Within r2SCAN+U, NdMn$_{3}$V$_{4}$O$_{12}$ (R-3) is found to have an effective mass of holes in the a–b plane of 9.2 m₀ and a c-axis hole mass m$_{h}$,c of 6.2 m₀.
FeAs$_{3}$O$_{9}$ (Cc) was studied in r2SCAN+U, where its valence-band hole effective mass at an angle of 8° to a equals 2.4 m₀, its m$_{h}$* along b equals 5.9 m₀ and its effective hole mass along a direction tilted 8° from the normal to the a–b plane equals 9.1 m₀.
Within r2SCAN+rVV10, FrBi$_{2}$Cl$_{7}$ (Cmmm) is found to have a c-axis hole mass m$_{h}$,c of 0.40 m₀, a hole effective mass along a of 0.60 m₀ and a m$_{h}$* along b of 0.67 m₀.
Within r2SCAN+U, Mn3Cr2Sb(PO4)6 (P1) is found to have a valence-band hole effective mass at an angle of 4° to a of 5.0 m₀ and a hole effective mass m$_{h}$* at 4° to the [01−1] axis of 14 m₀.
SbTeBr (P3m1) was studied in r2SCAN+rVV10, where its effective mass of holes in the a–b plane equals 0.80 m₀ and its c-axis hole mass m$_{h}$,c equals 0.40 m₀.
Within r2SCAN+U, Sr$_{2}$LaMoO$_{6}$ (C2/m) is found to have a m$_{h}$* along b of 5.3 m₀, an effective hole mass along a direction tilted 13° from the c axis of 5.3 m₀ and a m$_{h}$* (13° from a*) of 26 m₀.
Within r2SCAN+rVV10, C$_{8}$H$_{10}$MnN$_{12}$ (P-1) is found to have a hole effective mass along a of 1.7 m₀.
Gd$_{3}$ReO$_{7}$ (Cmcm) was studied in r2SCAN, where its c-axis hole mass m$_{h}$,c equals 1.3 m₀, its hole effective mass along a equals 9.4 m₀ and its m$_{h}$* along b equals 14 m₀.